monoclinic AgH4O4Sb (P2/m) by PBE+D3(BJ) -> hole mass (harmonic mean over directions) 1.621 m_e